Simulation summary

CsNiS2 in Immm was studied in DFT-r2SCAN, where its formation energy equals -0.78 eV atom⁻¹.

ordered Hf₀.₂₅Ti₀.₇₅O₂ in Immm, no. 71 was studied in DFT-PBEsol, where its formation energy equals -3.19 eV atom⁻¹.

Ge₇S₂SeTe₄ in R3m, no. 160 was studied in vdW-DF-C09 (remark: doubtful: it includes the strain energy of another functional's geometry), where its formation energy equals -0.22 eV atom⁻¹.

Within optB86b-vdW, Nb3Hf3GeSi2 in P-62m (remark: doubtful: it includes the strain energy of another functional's geometry) is found to have a formation energy of -0.50 eV atom⁻¹.

BaLi₄Y₄ in I4/mmm, no. 139 was studied in DFT-r2SCAN, where its formation energy equals 0.30 eV atom⁻¹.

Pt₅Cu₃ in P4/mmm, no. 123 was studied in MACE-MPA-0 (machine-learned potential), where its formation energy equals -0.12 eV atom⁻¹.

Within DFT-PBEsol, Fe₃Pt₂Pd₅ in P4/mmm, no. 123 is found to have a formation energy of -0.06 eV atom⁻¹.

Within DFT-HSE06, Cd₄SnSe₅ in I-4, no. 82 is found to have a formation energy of -0.61 eV atom⁻¹.

Au2Ga2S3Se in R3m was studied in rev-vdW-DF2, where its formation energy equals -0.16 eV atom⁻¹.

C₂₆H₁₆S₂ in P2/c, no. 13 was studied in SevenNet-0+D3(BJ) (machine-learned potential) (remark: doubtful: it relaxed to a cell whose proportions differ from the given one's by over 8%), where its formation energy equals -0.04 eV atom⁻¹.

MnGeSb₂O₈ in Cmmm, no. 65 was studied in rMS-RPBEl (remark: not the ground state; doubtful: it includes the strain energy of another functional's geometry), where its formation energy equals -1.33 eV atom⁻¹.

Ti₄Ga₂S in C2/m, no. 12 was studied in DFT-PBEsol, where its formation energy equals -0.76 eV atom⁻¹.